First-principles data

## zirconium nitride [Fm-3m], Ta randomly substituted for Zr, 12.0 per 100 lattice sites, or 24% of the Zr sites
LDA on PBEsol geometries results
density of states at the Fermi level: 0.35 states/(eV atom)

## CoAl [Pm-3m], randomly placed Al vacancies, 2.8 per 100 lattice sites, or 6% of the Al sites, begun with parallel moments
DFT (PBEsol) results
density of states at the Fermi level: 0.28 states/(eV atom)